First-principles data

compound, symmetry, case, method, remark, result, experimental value
YAl3Te4, No. 97, on the lattice of YIn3Te4, r²SCAN, -, mean distance to the nearest neighbour 2.960 Å; mean distance from the Al site to its first shell of neighbours 3.336 Å, -
Mo4CoPtNi2, P4/mmm, -, GGA-PBE, doubtful: it includes the strain energy of another functional's geometry, energy of formation -0.06 eV/atom, -
Zn2STe, No. 115, -, HSE, -, calculated band gap 1.96 eV, ZnS0.5Te0.5 (alloy): band gap 2.36 eV
MgZn3S4, No. 156, -1.5% biaxial strain in the (0001) plane, GGA-PBEsol, without LO-TO splitting, top optical phonon 399 cm-1, -
Cd6S2Se3Te, No. 156, -, WC, -, volume 27.7 Å³/atom, -
TaNbSb2, No. 7, -, GGA-PBEsol, -, volume 20.7 Å³/atom, -
Ruddlesden–Popper Li2SrNb2O7, No. 139, -, GGA-PBE, -, calculated band gap 1.61 eV, -
In2Sn2O7, No. 227, at 6 GPa, r²SCAN, -, lattice constant a 10.15 Å; density 7.353 g/cm³; mean distance to the nearest neighbour 2.072 Å; mean distance from the Sn site to its 6 nearest neighbours 2.025 Å, -
TiTa5Ru6, No. 10, -, r²SCAN, -, lattice constant a 5.409 Å; lattice constant b 4.364 Å; lattice constant c 7.951 Å; density 13.87 g/cm³; mean distance to the nearest neighbour 2.643 Å; β of the conventional cell 95.91 °, -
Hf2WSiO8, No. 6, -, PET-OMat-S (machine-learned potential), without LO-TO splitting, top optical phonon 839 cm-1, -
YNi2F8, I-42m, -, PBE+U, -, energy of formation -2.89 eV/atom, -
Sn2GeO2, I-4m2, -, PBE+D3(BJ), -, calculated band gap 0.00 eV, -